Formula  System  Theory  Remark  Result
an isolated pair of neutral O and Pd atoms  lowest electronic state found, spin-unrestricted  scalar-relativistic r²SCAN  -  number of unpaired electrons (nα − nβ) at r = 0.2 Å 2; number of unpaired electrons (nα − nβ) at r = 0.25 Å 2; number of unpaired electrons (nα − nβ) at r = 0.3 Å 2; number of unpaired electrons (nα − nβ) at r = 0.35 Å 2; number of unpaired electrons (nα − nβ) at r = 0.4 Å 2; number of unpaired electrons (nα − nβ) at r = 0.45 Å 2
isolated neutral Ca–Ta atom pair  lowest electronic state found, spin-unrestricted  scalar-relativistic CCSD(T)  unlike r2SCAN's  number of unpaired electrons (nα − nβ) at r = 1.6 Å 1; number of unpaired electrons (nα − nβ) at r = 1.8 Å 1; number of unpaired electrons (nα − nβ) at r = 2 Å 1
an isolated pair of neutral N and Ca atoms  lowest electronic state found, spin-unrestricted  scalar-relativistic r²SCAN  the basis may hold a barely bound electron too tightly  number of unpaired electrons (nα − nβ) at r = 0.5 Å 1
isolated neutral S–V atom pair  lowest electronic state found, spin-unrestricted  scalar-relativistic ωB97M-V  unlike r2SCAN's  number of unpaired electrons (nα − nβ) at r = 0.2 Å 1; number of unpaired electrons (nα − nβ) at r = 1 Å 3; number of unpaired electrons (nα − nβ) at r = 1.1 Å 3; number of unpaired electrons (nα − nβ) at r = 1.3 Å 1; number of unpaired electrons (nα − nβ) at r = 1.4 Å 1; number of unpaired electrons (nα − nβ) at r = 1.5 Å 1
isolated neutral Mg–Lu atom pair  lowest electronic state found, spin-unrestricted  scalar-relativistic LDA  unlike r2SCAN's  number of unpaired electrons (nα − nβ) at r = 0.9 Å 1; number of unpaired electrons (nα − nβ) at r = 2 Å 3; number of unpaired electrons (nα − nβ) at r = 2.2 Å 3; number of unpaired electrons (nα − nβ) at r = 2.4 Å 1
isolated neutral Si–V atom pair  lowest electronic state found, spin-unrestricted  scalar-relativistic r²SCAN  -  number of unpaired electrons (nα − nβ) at r = 1.1 Å 3; number of unpaired electrons (nα − nβ) at r = 1.2 Å 3; number of unpaired electrons (nα − nβ) at r = 1.3 Å 3; number of unpaired electrons (nα − nβ) at r = 1.4 Å 3; number of unpaired electrons (nα − nβ) at r = 1.5 Å 3; number of unpaired electrons (nα − nβ) at r = 1.6 Å 3
isolated neutral He–Mo atom pair  lowest electronic state found, spin-unrestricted  scalar-relativistic r²SCAN  -  number of unpaired electrons (nα − nβ) at r = 1.3 Å 4; number of unpaired electrons (nα − nβ) at r = 1.4 Å 6; number of unpaired electrons (nα − nβ) at r = 1.5 Å 6; number of unpaired electrons (nα − nβ) at r = 1.6 Å 6; number of unpaired electrons (nα − nβ) at r = 1.8 Å 6; number of unpaired electrons (nα − nβ) at r = 2 Å 6
isolated neutral Al–Nb atom pair  lowest electronic state found, spin-unrestricted  scalar-relativistic LDA  unlike r2SCAN's  number of unpaired electrons (nα − nβ) at r = 2 Å 4
isolated neutral Ne–Tl atom pair  lowest electronic state found, spin-unrestricted  scalar-relativistic Hartree-Fock  unlike r2SCAN's  number of unpaired electrons (nα − nβ) at r = 0.7 Å 3; number of unpaired electrons (nα − nβ) at r = 0.8 Å 3
isolated neutral Be–Mn atom pair  lowest electronic state found, spin-unrestricted  scalar-relativistic Hartree-Fock  unlike r2SCAN's  number of unpaired electrons (nα − nβ) at r = 0.5 Å 3; number of unpaired electrons (nα − nβ) at r = 0.6 Å 3; number of unpaired electrons (nα − nβ) at r = 0.7 Å 3; number of unpaired electrons (nα − nβ) at r = 0.8 Å 3; number of unpaired electrons (nα − nβ) at r = 2 Å 7; number of unpaired electrons (nα − nβ) at r = 2.2 Å 7
isolated neutral Ca–Cs atom pair  lowest electronic state found, spin-unrestricted  scalar-relativistic LDA  unlike r2SCAN's  number of unpaired electrons (nα − nβ) at r = 0.3 Å 3; number of unpaired electrons (nα − nβ) at r = 1 Å 1; number of unpaired electrons (nα − nβ) at r = 1.4 Å 1
isolated neutral Mn–Sr atom pair  lowest electronic state found, spin-unrestricted  scalar-relativistic PBE0  unlike r2SCAN's  number of unpaired electrons (nα − nβ) at r = 1.5 Å 3; number of unpaired electrons (nα − nβ) at r = 2.4 Å 5
isolated neutral P–Cr atom pair  lowest electronic state found, spin-unrestricted  scalar-relativistic Hartree-Fock  unlike r2SCAN's  number of unpaired electrons (nα − nβ) at r = 1.4 Å 5
an isolated pair of neutral Se and Hf atoms  lowest electronic state found, spin-unrestricted  scalar-relativistic LDA  unlike r2SCAN's  number of unpaired electrons (nα − nβ) at r = 0.9 Å 0.00; number of unpaired electrons (nα − nβ) at r = 1.3 Å 2; number of unpaired electrons (nα − nβ) at r = 1.4 Å 0.00
isolated neutral K–Ta atom pair  lowest electronic state found, spin-unrestricted  scalar-relativistic r²SCAN  -  number of unpaired electrons (nα − nβ) at r = 2.2 Å 4; number of unpaired electrons (nα − nβ) at r = 2.4 Å 4; number of unpaired electrons (nα − nβ) at r = 2.6 Å 4; number of unpaired electrons (nα − nβ) at r = 2.8 Å 4
isolated neutral Ni–Ba atom pair  lowest electronic state found, spin-unrestricted  scalar-relativistic ωB97M-V  unlike r2SCAN's  number of unpaired electrons (nα − nβ) at r = 0.6 Å 2
isolated neutral Cr–Br atom pair  lowest electronic state found, spin-unrestricted  scalar-relativistic ωB97M-V  unlike r2SCAN's  number of unpaired electrons (nα − nβ) at r = 1.2 Å 3; number of unpaired electrons (nα − nβ) at r = 1.3 Å 3; number of unpaired electrons (nα − nβ) at r = 1.4 Å 3; number of unpaired electrons (nα − nβ) at r = 1.5 Å 3
isolated neutral Co–Mo atom pair  lowest electronic state found, spin-unrestricted  scalar-relativistic MP2  unlike r2SCAN's  number of unpaired electrons (nα − nβ) at r = 0.6 Å 3; number of unpaired electrons (nα − nβ) at r = 1.4 Å 1; number of unpaired electrons (nα − nβ) at r = 1.5 Å 1; number of unpaired electrons (nα − nβ) at r = 1.6 Å 1
an isolated pair of neutral Si and Ar atoms  lowest electronic state found, spin-unrestricted  scalar-relativistic r²SCAN  -  number of unpaired electrons (nα − nβ) at r = 1.5 Å 2; number of unpaired electrons (nα − nβ) at r = 1.6 Å 2; number of unpaired electrons (nα − nβ) at r = 1.8 Å 2; number of unpaired electrons (nα − nβ) at r = 2 Å 2; number of unpaired electrons (nα − nβ) at r = 2.2 Å 2; number of unpaired electrons (nα − nβ) at r = 2.4 Å 2
isolated neutral Be–Fe atom pair  lowest electronic state found, spin-unrestricted  scalar-relativistic r²SCAN  -  number of unpaired electrons (nα − nβ) at r = 0.8 Å 2; number of unpaired electrons (nα − nβ) at r = 0.9 Å 2; number of unpaired electrons (nα − nβ) at r = 1 Å 2; number of unpaired electrons (nα − nβ) at r = 1.1 Å 2; number of unpaired electrons (nα − nβ) at r = 1.2 Å 2; number of unpaired electrons (nα − nβ) at r = 1.8 Å 4
isolated neutral F–Br atom pair  lowest electronic state found, spin-unrestricted  scalar-relativistic r²SCAN  -  number of unpaired electrons (nα − nβ) at r = 1.1 Å 0.00; number of unpaired electrons (nα − nβ) at r = 1.2 Å 0.00; number of unpaired electrons (nα − nβ) at r = 1.3 Å 0.00; number of unpaired electrons (nα − nβ) at r = 1.4 Å 0.00; number of unpaired electrons (nα − nβ) at r = 1.5 Å 0.00; number of unpaired electrons (nα − nβ) at r = 1.6 Å 0.00
an isolated pair of neutral Sb and Ir atoms  lowest electronic state found, spin-unrestricted  scalar-relativistic LDA  unlike r2SCAN's  number of unpaired electrons (nα − nβ) at r = 0.6 Å 2
Sr + Sr system (two neutral atoms in free space)  lowest electronic state found, spin-unrestricted  scalar-relativistic r²SCAN  spin-contaminated, so the true ground state's may differ  number of unpaired electrons (nα − nβ) at r = 3.5 Å 0.00
isolated neutral Nb–Pt atom pair  lowest electronic state found, spin-unrestricted  scalar-relativistic r²SCAN  -  number of unpaired electrons (nα − nβ) at r = 1.4 Å 3; number of unpaired electrons (nα − nβ) at r = 1.5 Å 3; number of unpaired electrons (nα − nβ) at r = 1.6 Å 3; number of unpaired electrons (nα − nβ) at r = 1.8 Å 3; number of unpaired electrons (nα − nβ) at r = 2 Å 3
isolated neutral Nb–Au atom pair  lowest electronic state found, spin-unrestricted  scalar-relativistic r²SCAN  -  number of unpaired electrons (nα − nβ) at r = 0.35 Å 2; number of unpaired electrons (nα − nβ) at r = 0.4 Å 2; number of unpaired electrons (nα − nβ) at r = 0.45 Å 2; number of unpaired electrons (nα − nβ) at r = 0.5 Å 4; number of unpaired electrons (nα − nβ) at r = 0.6 Å 4; number of unpaired electrons (nα − nβ) at r = 0.7 Å 4
isolated neutral Ti–Mn atom pair  lowest electronic state found, spin-unrestricted  scalar-relativistic r²SCAN  -  number of unpaired electrons (nα − nβ) at r = 1.1 Å 1; number of unpaired electrons (nα − nβ) at r = 1.2 Å 1; number of unpaired electrons (nα − nβ) at r = 1.3 Å 1; number of unpaired electrons (nα − nβ) at r = 1.4 Å 1; number of unpaired electrons (nα − nβ) at r = 1.5 Å 1
isolated neutral Ru–Os atom pair  lowest electronic state found, spin-unrestricted  scalar-relativistic MP2  unlike r2SCAN's  number of unpaired electrons (nα − nβ) at r = 1.6 Å 0.00; number of unpaired electrons (nα − nβ) at r = 1.8 Å 0.00; number of unpaired electrons (nα − nβ) at r = 2 Å 0.00
isolated neutral N–Xe atom pair  lowest electronic state found, spin-unrestricted  scalar-relativistic r²SCAN  -  number of unpaired electrons (nα − nβ) at r = 3 Å 3; number of unpaired electrons (nα − nβ) at r = 3.25 Å 3
an isolated pair of neutral He and Se atoms  lowest electronic state found, spin-unrestricted  scalar-relativistic r²SCAN  -  number of unpaired electrons (nα − nβ) at r = 0.7 Å 0.00; number of unpaired electrons (nα − nβ) at r = 0.8 Å 0.00; number of unpaired electrons (nα − nβ) at r = 0.9 Å 0.00; number of unpaired electrons (nα − nβ) at r = 1 Å 0.00; number of unpaired electrons (nα − nβ) at r = 1.1 Å 0.00; number of unpaired electrons (nα − nβ) at r = 1.2 Å 0.00
isolated neutral B–Ta atom pair  lowest electronic state found, spin-unrestricted  scalar-relativistic MP2  less sure, as one determinant describes the pair poorly; unlike r2SCAN's  number of unpaired electrons (nα − nβ) at r = 1.3 Å 0.00; number of unpaired electrons (nα − nβ) at r = 1.4 Å 0.00
isolated neutral Xe–Os atom pair  lowest electronic state found, spin-unrestricted  scalar-relativistic r²SCAN  -  number of unpaired electrons (nα − nβ) at r = 1.5 Å 2; number of unpaired electrons (nα − nβ) at r = 1.6 Å 2; number of unpaired electrons (nα − nβ) at r = 1.8 Å 2; number of unpaired electrons (nα − nβ) at r = 2 Å 2; number of unpaired electrons (nα − nβ) at r = 2.4 Å 4; number of unpaired electrons (nα − nβ) at r = 2.6 Å 4
isolated neutral O–Rh atom pair  lowest electronic state found, spin-unrestricted  scalar-relativistic r²SCAN  -  number of unpaired electrons (nα − nβ) at r = 0.45 Å 3; number of unpaired electrons (nα − nβ) at r = 0.5 Å 3; number of unpaired electrons (nα − nβ) at r = 0.6 Å 1; number of unpaired electrons (nα − nβ) at r = 0.7 Å 1; number of unpaired electrons (nα − nβ) at r = 0.8 Å 1; number of unpaired electrons (nα − nβ) at r = 0.9 Å 1